DFT results

A (10-10)-oriented film of tantalum hemicarbide (ca. 8 Å thick, outermost tantalum exchanged for titanium) was studied in r2SCAN (remark: doubtful), where its vacuum work function equals 3.40 eV.